DFT results

formula; symmetry; method; calculated band gap [eV]
PdCuAu; Cmcm; HSE06; 0.0